Calculated properties

## orthorhombic Al2Ga3N5 (space group Imm2, orthorhombic)
WC results
remark: doubtful: it includes the strain energy of another functional's geometry
formation energy: -1.11 eV/atom

## FeNbSb half-Heusler, -1% biaxial strain parallel to (001)
r2SCAN results
volume: 17.1 Å³/atom

## orthorhombic Al2GaN4Sc (space group Cmmm, orthorhombic)
PBEsol results
static dielectric constant: 34.2

## cubic FeLu3Sb (space group Pm-3m, cubic)
PET-OMat-S (machine-learned potential) results
lowest optical phonon at the zone centre (negative if imaginary): 46.52 cm⁻¹

## RuCu3Al4 (space group Cmmm)
MACE-MPA-0 (machine-learned potential) results
volume: 13.2 Å³/atom

## rhombohedral NbRu3 (space group R-3m, rhombohedral)
r²SCAN-L results
theoretical band gap: 0.00 eV
expt.: NbRu3 (phase not stated): band gap 0 eV (a metal, no gap)

## tetragonal InSc2Zn (space group P4/mmm, tetragonal)
LDA results
density of states within about 0.2 eV of the Fermi level: 0.752 states/eV per atom
mean Fermi velocity: 2.667 10⁵ m/s

## orthorhombic CrSi4W (space group F222, orthorhombic)
HSE06 results
volume: 12.5 Å³/atom

## monoclinic Ag2BiLuTe4 (space group P2/m, monoclinic)
PBEsol results
volume: 27.6 Å³/atom

## monoclinic AlNbO4 (space group C2/m, monoclinic), +2% biaxial strain parallel to (001)
r2SCAN results
remark: without LO-TO splitting
highest zone-center phonon frequency: 933 cm-1

## triclinic CuF6O2 (space group P-1, triclinic), P = 1 GPa
PBEsol+SOC results
remark: doubtful: the gap is so narrow that the bands may be crossed or inverted
theoretical band gap: 0.05 eV

## cubic NTaZr3 (space group Pm-3m, cubic)
LDA results
Poisson's ratio (Hill average): 0.283
longitudinal speed of sound in a polycrystal: 5.709 km/s
transverse speed of sound in a polycrystal: 3.140 km/s
elastic Debye temperature: 402.9 K